DFT results

## HfP2O6ClF in P3m1
rev-vdW-DF2 results
heat of formation: -2.67 eV atom⁻¹